Crystal & Symmetry & Case & Theory & Remark & Result \\
\hline
beta-MgPd3 & Pm-3m & r2SCAN structure & r2SCAN + Boltzmann transport with a constant mean free path & this method missed its lab check; the bands' parts of the mean Hall coefficient nearly cancel, so unequal scattering could change even its sign & ordinary weak-field Hall coefficient at 295 K (negative if electron-like) -0.235 ×10⁻¹⁰ m³/C \\
gas-phase reaction cyclo[CH(SiH3)CHCHCHCH] → cyclo[C(SiH2)CHCHCHCH] + H2 & - & - & transition-state theory on ωB97M-V//PBE0-D3(BJ) with Lindemann falloff & this method missed its lab check on main-group rates & log10 of the rate constant in s⁻¹ (300 °C, in 100 Pa of N2) -15.1 \\